Simulation summary

We ran WC on Ge5Se7 in C2/m (+2% uniaxial strain along [100]) and found that its computed E_gap is 0.00 eV.

We ran HSE06 on orthorhombic Ge2N2O in Cmc21 (uniaxial [100] strain of -1.5%) and found that its computed min. direct gap is 4.729 eV, its energy difference ΔE with respect to the unstrained lattice is 1.876 meV/atom and its uniaxial stress σ (positive in tension) is -2.699 GPa.

When orthorhombic Ta2CuCo3Ni2 in Cmmm is calculated with PBEsol (remark: without LO-TO splitting), the highest Γ-point phonon frequency is 290 cm-1.

When Pd3FePt4 in P4/mmm is calculated with optB88-vdW, the electronic DOS in a window of about ±0.2 eV centered on the Fermi energy is 1.389 states/eV per atom, the spin polarization near E_F is -1.55 % and the largest on-site spin moment is 3.009 μ_B.

When GeSSe in I212121 is calculated with LDA (remark: doubtful), the hole effective mass m_h* harmonically averaged over directions is 1.221 m_e.

We ran MACE-MPA-0 (machine-learned potential) on Ba2HfTaO6 in P4/mmm (-2% biaxial strain in the (110) plane) and found that its average volume per atom is 14.1 Å3/atom.

When monoclinic Au2HgSiS3Se in Cm is calculated with PBEsol (remark: doubtful), the Hill shear modulus is 7.56 GPa, the Hill-averaged Young's modulus is 21.06 GPa, the Poisson's ratio (Voigt–Reuss–Hill average) is 0.392, the v_L (polycrystal) is 2.391 km/s and the S-wave velocity of the polycrystalline material is 1.006 km/s.

When BrI in Cmcm (-2% biaxial strain in the (001) plane) is calculated with optPBE-vdW (remark: doubtful: it relaxed to a cell whose proportions differ from the given one's by over 8%), the energy difference ΔE with respect to the unstrained lattice is 1.556 meV/atom and the average in-plane stress (tensile positive) is -0.237 GPa.

We ran r2SCAN+D3(BJ) on RuO4 in C2/c and found that its smallest first-neighbour distance of oxygen is 1.688 Å and its longest O bond length in the first coordination shell is 1.689 Å.

When CO2-III in Cmce (at 2 GPa) is calculated with HISS, the electron band mass is 0.73 m_e.

When monoclinic Al2SSe2 in Cc (uniaxial [001] strain of -0.5%) is calculated with DD-RSH-CAM, the computed E_gap is 4.19 eV.

When MgSnBr6 in P312 is calculated with PBEsol, the Debye temperature (elastic) is 198.1 K.